Computed values

α-Al$_2$O$_3$ (R-3c, No. 167), Zn–Zn complex (ZnAl–ZnAl), lowest-energy configuration for each charge state by HSEsol (remark: the spin is unsure; the supercell may bias an open shell's anisotropy; not checked against measurements) -> slope of the formation energy with tensile biaxial strain in the (001) plane (charge +1, Fermi level at the valence band top) -129 meV/%, slope of the formation energy with tensile strain under uniaxial stress along [100] (charge +1, Fermi level at the valence band top, minimum over orientations) -59 meV/%, slope of the formation energy with tensile strain under uniaxial stress along [100] (charge +1, Fermi level at the valence band top, maximum over orientations) -35 meV/%